Computed values

tetragonal Ir₈Pt(100) (I4/mmm, no. 139) (16.3 Å thin film) was studied in HSE12s, where its E_vac − EF equals 4.77 eV.

Within r2SCAN+rVV10, tetragonal LaZnNiGe₂(100) (I4̄m2, no. 119) (6.2 Å thin film) is found to have an E_vac − EF of 4.05 eV.